Computed values

1. α-aluminum oxide (space group R-3c), Sb_Al defect, defect charge +2, concentration 1e20 cm⁻³, carrier-phonon scattering not included: HSE06 (partly with r²SCAN force constants) + T-matrix and Boltzmann transport (remark: the same calculation in r2SCAN missed its lab check on dopants that give free carriers; the defect's scattering is probably a little low) mean phonon-defect scattering rate from the force-constant change alone (2 THz) 0.21 ns⁻¹, mean phonon-defect scattering rate from the force-constant change alone (3 THz) 1.2 ns⁻¹, mean phonon-defect scattering rate from the force-constant change alone (4 THz) 4.1 ns⁻¹, mean phonon-defect scattering rate from the force-constant change alone (6 THz) 28 ns⁻¹, mean phonon-defect scattering rate from the force-constant change alone (8 THz) 77 ns⁻¹, mean phonon-defect scattering rate from the force-constant change alone (12 THz) 140 ns⁻¹
2. ε-NiIn (space group P6/mmm), single-crystalline, (10-10) top surface, in-plane current with I ⟂ [0001], specularity parameter p = 0 at all surfaces: r²SCAN + a Boltzmann size-effect model (remark: not checked against measurements; its bulk resistivity comes from a calculation that missed its lab check) thin-film resistivity at 295 K (5 nm thick) 42.9 μΩ cm, thin-film resistivity at 295 K (10 nm thick) 33.6 μΩ cm, thin-film resistivity at 295 K (20 nm thick) 28.3 μΩ cm
3. diamond (carbon), B_i defect, charge state +1: HSE06 (remark: from a small supercell, whose images affect the defect strongly) distance from B to C (the nearest C) 1.32 Å, stretching force constant between B and C (the nearest C) 60.6 eV/Å², distance from B to C (the 2nd to 3rd nearest C) 1.45 Å, stretching force constant between B and C (the 2nd to 3rd nearest C) 32.4 eV/Å²
4. F-doped silicon oxide (SiOF) with 7 at.% F (amorphous Si36F8O68 model), reaction Si-O + H2 → Si-H + H-O of one molecule with one Si-O bond, for one 1.63 Å Si–O bond selected for low product energy, attacked Si coordinated by 4 O, leaving O by 2 Si, Si–O–Si angle 123°: PBE0-D3(BJ) on r²SCAN+rVV10 geometries (remark: not checked against measurements; the glass is a bond-switching model) energy of the molecule beside the bond before it reacts (relative to the free gas and the empty glass) -0.04 eV
5. an extra Ga atom in amorphous Si3N4, charge +1, Fermi level at mid-gap, mean over cells' lowest sites: r²SCAN+rVV10 on r²SCAN geometries (remark: not checked against measurements; a learned potential made the glass; the guest binds to a flaw of the glass in some cells; the glass settled further in some cells) solution energy (against bulk Ga) 0.89 eV, solution energy (against a free Ga atom) -2.14 eV
6. monoclinic (P21/c) ZrO2 with La on 6.25% of the cation sites and compensating vacancies on 1.56% of the O sites, clamped to the polar phase's (001) plane at -3% biaxial strain, in its own lowest orientation, one quasi-random Zr30La2O63 cell: r²SCAN+rVV10 mean Bader charge of La 2.12 e, mean Bader charge of Zr 2.67 e, mean Bader charge of O -1.34 e
7. beta-silicon nitride (space group P6_3/m), Vac_N defect, charge -2, spin 1/2, on the N site with 3 Si at a mean 1.74 Å, about Cs symmetry, nucleus: Si with 4 N at 1.71 to 1.75 Å, 5.19 Å from the atom with the most spin, mean of 2 alike: DD-PBE0 on HSE06 geometries (remark: the isotropic part lacks core polarization) isotropic ²⁹Si hyperfine coupling a -55.6 MHz, axial ²⁹Si hyperfine coupling b (A∥ = a + 2b) -2.60 MHz
8. interstitial H in amorphous InGaZnO4 (cooled at 270 K/ps), mean over 4 sites with 1 In + 1 Ga around the hydroxyl's O, Fermi level at the conduction band minimum, against ½H2: HSE06 (remark: a learned potential made the glass; not checked against measurements) formation energy (charge +1) -0.81 eV
9. Si(100)-(2×1) with the dangling bond of each dimer atom saturated by H, band of the antisymmetric deformation of CH3 bonded to N (the higher in wavenumber of 2 such; one mode per cell) at the reacting site after the step Si-H* + Hf(NEtMe)4 → Si-NEtMe* + HfH(NEtMe)3, slab model with a cell area of 1.2 nm²: PBEsol (remark: not checked against measurements; the product may have lower forms) infrared intensity (per cell, field normal to the surface) 0.0 km/mol
10. [ZrF2(OH)3(H2O)]⁻ anion in water, octahedral, S = 0: ωB97M-V/SMD//B3LYP-D4 with no outer waters lowest Wiberg bond order from Zr to F 0.56, highest Wiberg bond order from Zr to F 0.58, lowest Wiberg bond order from Zr to hydroxide 0.71, highest Wiberg bond order from Zr to hydroxide 0.80, Wiberg bond order from Zr to water 0.24
11. an antiparallel bilayer of WS2 midway between AbA BaB and AbA CbC stacking, sites lettered from the bottom, anions in capitals: rev-vdW-DF2 (remark: not checked against measurements; sensitive to the choice of valence shells) energy relative to AbA BaB stacking 21.94 meV per unit cell, interlayer spacing between the facing atomic planes 3.188 Å
12. amorphous indium gallium zinc oxide with an atomic ratio of In:Ga:Zn = 1:1:4, O atom (neighbours Ga at 1.89 Å (which has 4 O), Zn at 1.91 Å (4 O), In at 2.13 Å (5 O); 2.3 Å from the defect) at an O vacancy (charge +2; the missing O was bonded to 1 In, 1 Ga and 1 Zn; nearest metals In at 2.3 Å, Zn at 2.5 Å, Ga at 2.7 Å, In at 3.4 Å and In at 3.5 Å), spectrum broadened by 1 eV, photon energies calibrated using the experimental ZnO peak: r²SCAN with half a core hole (remark: such values missed their lab check; a learned potential made the glass) onset of the O K-edge absorption (where the cross-section reaches 0.25 Mb) 531.37 eV, centroid of the O K-edge absorption (over 528 to 548 eV) 538.87 eV, peak energy of the O K-edge absorption (1st of 5 peaks) 534.6 eV, peak energy of the O K-edge absorption (2nd of 5 peaks) 536.6 eV, peak energy of the O K-edge absorption (3rd of 5 peaks) 538.8 eV, peak energy of the O K-edge absorption (4th of 5 peaks) 544.2 eV
13. wurtzite Ga0.75Sc0.25N doped with O (6.25% of anion sites), charge-compensated by cation vacancies (2.08% of cation sites), zero stress, single Ga35Sc12N45O3 SQS, homogeneous polarization switching via the nonpolar h-BN-like phase: LDA (remark: the same calculation in r2SCAN+rVV10 missed its lab check; real films switch at far lower fields) intrinsic coercive field from the path's steepest slope (forward) 22.6 MV/cm, intrinsic coercive field from the path's steepest slope (backward) 22.1 MV/cm
14. In2O3(001) (bixbyite, Ia-3) with an amorphous Al2O3 overlayer, Al atom (bonded to 4 O at 1.75 to 1.81 Å; 2.1 Å from the defect's centre; 2.0 Å into the amorphous Al2O3 from the interface) at an O vacancy (charge +2; 1.2 Å into the amorphous Al2O3 from the interface) in a stack: PBEsol ΔSCF on HSE06 geometries (remark: atoms' shifts narrowly missed their lab check; one small model of the interface; the frozen core made Al's shifts 12% off in test molecules) final-state (screening) part of the Al 2p shift (relative to the same atom without the defect) 0.04 eV
15. clean Cu(111) single-crystal surface, ordered monolayer of the phosphonic acid C6H2F5O3P (R-PO(OH)2 → RPO3H* + ½ H2, R = pentafluorophenyl), 1-molecule cell, 3.04 molecules/nm²: rev-vdW-DF2 (remark: this kind of calculation missed its lab check; such changes were mostly too negative) change in work function on coating -0.03 eV
16. amorphous indium gallium zinc oxide with an atomic ratio of In:Ga:Zn = 1:4:1, In atom (neighbours O at 2.17, 2.19, 2.21, 2.29, 2.29 and 2.34 Å; nearest metal Ga at 3.18 Å; 2.3 Å from the defect) at an O vacancy holding one H (charge 0; as H on metal; the missing O was bonded to 1 In, 2 Ga and 1 Zn; nearest metals Ga at 1.8 Å, Zn at 2.1 Å, In at 2.3 Å, Ga at 2.5 Å and Ga at 3.5 Å): HSE06 on r²SCAN geometries (remark: not checked against measurements; a learned potential made the glass; it may ionize in a larger cell; this method's Ga and In couplings were 30 to 70% too small in two measured radicals; the isotropic part lacks core polarization; this form is never the stable one in HSE06) isotropic ¹¹⁵In hyperfine coupling 239 MHz, principal ¹¹⁵In hyperfine value (smallest in size) 236 MHz, principal ¹¹⁵In hyperfine value (middle in size) 236 MHz, principal ¹¹⁵In hyperfine value (largest in size) 243 MHz
17. Cl–H bond scission of HCl* to Cl* + H* over the Si termination of Mo3Si(110): r²SCAN+rVV10//rev-vdW-DF2 (remark: not checked against measurements) reaction energy (each species adsorbed separately) -0.90 eV
18. S substituting for Al at the coincidence interface of RuAl(110) with Ta-terminated WC-type TaN(0001), substituting on the most open Al site, one solute atom per 1.51 nm², matched at 6:10 surface cells, rotated by 24.7°, TaN strained by 1.6% and -0.5%: r²SCAN (remark: not checked against measurements; an idealized interface, with no sites tried inside the TaN) segregation energy from a substitutional site in bulk RuAl (negative if bound) 0.12 eV
19. gaseous TiClI, name: chloroiodotitanium: PBE0-D3(BJ)//ωB97X-D3(BJ) (remark: not checked against measurements; a ground state's spin is unsure) adiabatic electron affinity 1.53 eV
20. anatase TiO2 co-doped with 3 Ga and 3 Ta on Ti sites per 8 formula units, space group P1, single quasi-random configuration, relaxed stress-free cell, referred to ideal anatase axes with a ≤ b: LDA (remark: the same calculation in r2SCAN+rVV10 missed its lab check) soft-mode frequency along a 519 cm-1, soft-mode frequency along b 228 cm-1, soft-mode frequency along c 441 cm-1, soft-mode share of the ionic permittivity along a 0.17, soft-mode share of the ionic permittivity along b 0.11, soft-mode share of the ionic permittivity along c 0.17
21. Ni(NO)* ⟶ Ni* + NO* dissociation on the Si-terminated (111) facet of NiSi2: harmonic transition-state theory on RPBE//rev-vdW-DF2 log10 of the forward rate constant in s⁻¹ (200 °C) 3.3, log10 of the forward rate constant in s⁻¹ (300 °C) 4.7, log10 of the forward rate constant in s⁻¹ (400 °C) 5.6
22. bare Si(100), with buckled dimers (p(2×2)) versus amorphous Si2N2O with 1.7 NH2, 3.4 OH and 3.4 NH per nm², initial uptake of Ge2H6 with no inhibitor, p_precursor = 10 Pa: transition-state theory on r²SCAN+rVV10 (no better than guessing on published processes) (remark: this method missed its lab check on sticking probabilities; first steps on ideal surfaces, not a film's selectivity; one patch of a glass that a learned potential made; the limits are for a further step that takes 1 s or no time; the slab has a lower form; this approach missed its lab check on selectivity; uptake on Si2N2O is rough) lower limit of log10 of the uptake rate on bare Si over that on Si2N2O (600 °C) 10.4, upper limit of log10 of the uptake rate on bare Si over that on Si2N2O (600 °C) 11.7
23. an O vacancy holding one H in amorphous In2O3, mean over sites: r²SCAN + transition-state theory (remark: a learned potential made the glass; not checked against measurements; in r2SCAN it would probably ionise first at some sites) log10 of the lowest-barrier hop's rate per second (charge +1, from H on metal to a hydroxyl, at 100 °C) -1.7, log10 of the lowest-barrier hop's rate per second (charge +1, from H on metal to a hydroxyl, at 250 °C) 2.5, log10 of the lowest-barrier hop's rate per second (charge +1, from H on metal to a hydroxyl, at 400 °C) 4.9
24. Cl⁺ fragment ion production via e⁻ + RuO2Cl2 → RuO2Cl + Cl⁺ + 2e⁻ in the gas phase: ωB97M-V//ωB97X-D3(BJ) (remark: not checked against measurements) thermochemical threshold energy at 0 K 15.24 eV
25. cubic BAs (boron arsenide) (space group F-43m), stretched along [110], otherwise unconstrained: r²SCAN Young's modulus (at small strain) 318 GPa
26. single Ta atom on freestanding 1H-WS2 monolayer with two adjacent S column vacancies (four S atoms missing): r²SCAN+rVV10 (remark: this method missed its lab check) binding energy (at its deepest site, against the free atom, positive if bound) 6.89 eV, energy relative to the free atom (at the transition state for passing through) -4.30 eV, energy relative to bulk Ta (at its deepest site) 1.41 eV, energy relative to bulk Ta (at the transition state for passing through) 4.01 eV, energy relative to an adatom on the pristine sheet (at its deepest site) -4.54 eV, energy relative to an adatom on the pristine sheet (at the transition state for passing through) -1.94 eV
27. aqueous cleavage of the Si-Ge bond of Si(OSiH3)2(GeH3)-GeH3 (a cluster model of SiGe under its native oxide) by HF, 3 additional explicit water molecules, 1 M etchant, associative mechanism: r²SCAN-D4/SMD//B3LYP-D4 (remark: this method missed its lab check; ωB97M-V's barriers for Ge and SiGe are far above those from measured etch rates) Gibbs energy barrier at 25 °C (largest rise from the reactants or any minimum reached first) 59.7 kJ/mol, log10 of the Eyring rate per bond in s⁻¹ (25 °C, 1 mol/L of etchant) 2.3
28. initially clean TiN(100) with 5.6 F atoms added per nm², recoil ejection of F from the surface, PKA: outermost F with 1 F–Ti bond to the surface, E_PKA = 6.625 eV, direction: outward normal, cell: 0.71 nm², temperature: 0 K, one trajectory: r²SCAN molecular dynamics (remark: the fragment may still share charge with the slab where its flight was stopped) magnetic moment within the F's atomic spheres (at 6.85 fs) 0.00 μB, magnetic moment within the F's atomic spheres (at 14.96 fs) 0.00 μB, magnetic moment within the F's atomic spheres (at 23.1 fs) 0.00 μB, magnetic moment within the F's atomic spheres (at 34.72 fs) 0.31 μB, magnetic moment within the F's atomic spheres (at 47.89 fs) 0.43 μB
29. vapor-phase abstraction reaction of SiCl4 with hydrogen atoms producing SiCl3 and HCl: transition-state theory with Eckart tunneling on PW6B95-D3(BJ)//ωB97X-D3(BJ) log10 of the rate constant in cm³ molecule⁻¹ s⁻¹ (100 °C, high-pressure limit) -19.7, log10 of the rate constant in cm³ molecule⁻¹ s⁻¹ (200 °C, high-pressure limit) -17.7, log10 of the rate constant in cm³ molecule⁻¹ s⁻¹ (300 °C, high-pressure limit) -16.3, log10 of the rate constant in cm³ molecule⁻¹ s⁻¹ (400 °C, high-pressure limit) -15.4
30. RuSi(110)/TaN(111)/RuSi(110) sandwich with CsCl-type RuSi and 7 atomic planes of Ta-terminated rock-salt TaN, bottom-to-top order, 8:11:8 commensurate interface supercell (surface cells per layer), max. strain 3.6%, layer-to-layer twist of close-packed rows 8°, then 8°: r²SCAN (remark: an idealized interface) interlayer spacing (between the TaN and the upper RuSi) 2.29 Å, shortest N-Si distance (between the TaN and the upper RuSi) 3.44 Å, shortest N-Ru distance (between the TaN and the upper RuSi) 3.64 Å, shortest Ta-Si distance (between the TaN and the upper RuSi) 2.46 Å, shortest Ta-Ru distance (between the TaN and the upper RuSi) 2.51 Å
31. adsorbed WO2Cl2 on alpha-cristobalite SiO2(101), 4.9 single SiOH/nm², molecular adsorption, coverage 0.61 nm⁻²: r²SCAN+rVV10 (remark: this method missed its lab check) adsorption energy (negative if bound) -0.89 eV
32. Ru(0001), with a quarter layer of O in hcp hollows (2×2), C atom (bonded to H, 2 C and Hf; one of 5 alike) of intact adsorbed HfCp(NMe2)3, coverage 0.99 per nm²: r²SCAN ΔSCF on r²SCAN+rVV10 geometries (remark: not checked against measurements) core-level C 1s binding-energy shift (relative to C bonded to H, 2 C and Hf in gaseous HfCp(NMe2)3, after adding the adsorbate-free surface's work function) -0.16 eV, initial-state part of the C 1s shift (relative to C bonded to H, 2 C and Hf in gaseous HfCp(NMe2)3, after adding the adsorbate-free surface's work function) 1.51 eV, final-state (screening) part of the C 1s shift (relative to C bonded to H, 2 C and Hf in gaseous HfCp(NMe2)3, after adding the adsorbate-free surface's work function) -1.67 eV